When Y on Hf's site near the interface of amorphous HfO2 on amorphous InGaZn4O7 (0.7 Å into the amorphous HfO2 from interface 1, at a site bonded to 5 O) is calculated with HSE06 (remark: one site in one model; a metastable level; involves a charge at which the stack's own anions bond to each other; this method missed its lab check), the transition level above valence band of amorphous InGaZn4O7 (+1/0) is 1.72 eV, the transition level below conduction band of amorphous InGaZn4O7 (+1/0) is 0.76 eV, the transition level above valence band of amorphous HfO2 (+1/0) is 1.44 eV and the transition level below conduction band of amorphous HfO2 (+1/0) is 4.11 eV.

We ran HISS on O_i point defect near the interface of a-Al2O3 on a-InGaZn4O7 (5.1 Å from interface 1 in a-Al2O3, bonded to 3 Al for q = 0 and to 3 Al for q = -2) (remark: one site in one model; the defect moves or rebonds away from this site; not converged with the cell's size; the same calculation in HSE06 missed its lab check) and found that its transition level above valence band of amorphous InGaZn4O7 (-1/-2) is 2.36 eV.